DFT results

## Mg2AuGe (space group Pmmn, no. 59)
r2SCAN results
mean Bader charge (Mg): 1.61 e
mean Bader charge (Au): -1.86 e
mean Bader charge (Ge): -1.35 e

## Hf2AuSb3 (space group P-4m2, no. 115)
r2SCAN results
mean Bader charge (Hf): 1.57 e
mean Bader charge (Au): -0.89 e
mean Bader charge (Sb): -0.75 e

## Y4CoRh3 (space group P4/mmm, no. 123)
r2SCAN results
mean Bader charge (Y): 1.57 e
mean Bader charge (Co): -1.36 e
mean Bader charge (Rh): -1.64 e

## Zr3MnGa3 (space group C2/m)
r2SCAN results
mean Bader charge (Zr): 1.36 e
mean Bader charge (Mn): -0.12 e
mean Bader charge (Ga): -1.32 e

## BaAlBrCl4 (space group C2/m, no. 12)
r2SCAN+rVV10 results
mean Bader charge (Ba): 1.61 e
mean Bader charge (Al): 2.46 e
mean Bader charge (Br): -0.75 e
mean Bader charge (Cl): -0.83 e

## Sc2Ni3IrSn4 (space group P-4m2, no. 115)
r2SCAN results
mean Bader charge (Sc): 1.61 e
mean Bader charge (Ni): -0.63 e
mean Bader charge (Ir): -1.36 e
mean Bader charge (Sn): 0.01 e

## Zr3NiPtAuZn3 (space group P-6, no. 174)
r2SCAN results
mean Bader charge (Zr): 1.66 e
mean Bader charge (Ni): -1.39 e
mean Bader charge (Pt): -1.92 e
mean Bader charge (Au): -1.32 e
mean Bader charge (Zn): -0.12 e

## Ni2Pt (space group Pm)
r2SCAN results
mean Bader charge (Ni): 0.26 e
mean Bader charge (Pt): -0.51 e

## KH7C3O3 (space group C2/m, no. 12)
r2SCAN+rVV10 results
mean Bader charge (K): 0.87 e
mean Bader charge (H): 0.16 e
mean Bader charge (C): 0.56 e
mean Bader charge (O): -1.24 e

## ZnMoO4 (space group P-1, no. 2)
r2SCAN results
mean Bader charge (Zn): 1.46 e
mean Bader charge (Mo): 2.75 e
mean Bader charge (O): -1.05 e

## SrYGa3O7 (space group Cmm2, no. 35)
r2SCAN results
mean Bader charge (Sr): 1.66 e
mean Bader charge (Y): 2.31 e
mean Bader charge (Ga): 1.89 e
mean Bader charge (O): -1.38 e

## InCr2VO6 (space group R3, no. 146)
r2SCAN+U results
mean Bader charge (In): 1.96 e
mean Bader charge (Cr): 1.87 e
mean Bader charge (V): 1.96 e
mean Bader charge (O): -1.28 e

## Hf6ZrNb (space group Amm2, no. 38)
r2SCAN results
mean Bader charge (Hf): 0.12 e
mean Bader charge (Zr): 0.61 e
mean Bader charge (Nb): -1.34 e

## ZrMn3 (space group R-3m)
r2SCAN results
mean Bader charge (Zr): 1.28 e
mean Bader charge (Mn): -0.43 e

## MgSn2F6 (space group P21/c, no. 14)
r2SCAN results
mean Bader charge (Mg): 1.79 e
mean Bader charge (Sn): 1.58 e
mean Bader charge (F): -0.83 e

## NbVSi2As2 (space group P4mm, no. 99)
r2SCAN results
mean Bader charge (Nb): 1.14 e
mean Bader charge (V): 1.04 e
mean Bader charge (Si): -0.38 e
mean Bader charge (As): -0.71 e

## RbHgScCl6 (space group P-31c, no. 163)
r2SCAN+rVV10 results
mean Bader charge (Rb): 0.89 e
mean Bader charge (Hg): 0.98 e
mean Bader charge (Sc): 2.03 e
mean Bader charge (Cl): -0.65 e

## C16H12Cl2O2 (space group P-1, no. 2)
r2SCAN+rVV10 results
mean Bader charge (C): 0.12 e
mean Bader charge (H): 0.08 e
mean Bader charge (O): -1.16 e
mean Bader charge (Cl): -0.23 e

## CsW(PO4)2 (space group C2/m, no. 12)
r2SCAN+U results
mean Bader charge (Cs): 0.93 e
mean Bader charge (W): 3.04 e
mean Bader charge (P): 3.88 e
mean Bader charge (O): -1.47 e

## Cr2Pd8Si (space group Immm)
r2SCAN results
mean Bader charge (Cr): 0.98 e
mean Bader charge (Pd): -0.41 e
mean Bader charge (Si): 1.28 e

## MgPtZn (space group Imma)
r2SCAN results
mean Bader charge (Mg): 1.60 e
mean Bader charge (Pt): -1.69 e
mean Bader charge (Zn): 0.09 e

## BaNiZn (space group Pnma)
r2SCAN results
mean Bader charge (Ba): 1.14 e
mean Bader charge (Ni): -0.60 e
mean Bader charge (Zn): -0.54 e

## La2Ni2Sb (space group P4/mbm)
r2SCAN results
mean Bader charge (La): 1.31 e
mean Bader charge (Ni): -0.78 e
mean Bader charge (Sb): -1.06 e

## La2MgPtO6 (space group P21/c)
r2SCAN results
mean Bader charge (La): 2.16 e
mean Bader charge (Mg): 1.76 e
mean Bader charge (Pt): 1.55 e
mean Bader charge (O): -1.27 e

## Zr4TaGa3 (space group I4/mcm, no. 140)
r2SCAN results
mean Bader charge (Zr): 1.12 e
mean Bader charge (Ta): 0.14 e
mean Bader charge (Ga): -1.54 e

## Sc2AlGe2 (space group C2/m)
r2SCAN results
mean Bader charge (Sc): 1.44 e
mean Bader charge (Al): 0.99 e
mean Bader charge (Ge): -1.94 e

## YbAl3(BO3)4 (space group R32)
r2SCAN results
mean Bader charge (Yb): 2.25 e
mean Bader charge (Al): 2.61 e
mean Bader charge (B): 2.43 e
mean Bader charge (O): -1.65 e

## NiZn (space group C2/m, no. 12)
r2SCAN results
mean Bader charge (Ni): -0.22 e
mean Bader charge (Zn): 0.22 e

## Zr2Ni3CuIn2 (space group P3m1, no. 156)
r2SCAN results
mean Bader charge (Zr): 1.58 e
mean Bader charge (Ni): -0.86 e
mean Bader charge (Cu): -0.65 e
mean Bader charge (In): 0.03 e

## ZnFe5O8 (space group I-4m2, no. 119)
r2SCAN+U results
mean Bader charge (Zn): 1.34 e
mean Bader charge (Fe): 1.82 e
mean Bader charge (O): -1.31 e

## TlLaMgTe3 (space group Cmcm, no. 63)
r2SCAN+rVV10 results
mean Bader charge (Tl): 0.54 e
mean Bader charge (La): 1.73 e
mean Bader charge (Mg): 1.58 e
mean Bader charge (Te): -1.28 e

## RbGdMgSe3 (space group Cmcm, no. 63)
r2SCAN+rVV10 results
mean Bader charge (Rb): 0.82 e
mean Bader charge (Gd): 1.86 e
mean Bader charge (Mg): 1.63 e
mean Bader charge (Se): -1.44 e